DFT results

Mn2RuPtP2 (space group Pmn21) / DFT-PBEsol / energy of formation -0.48 eV/atom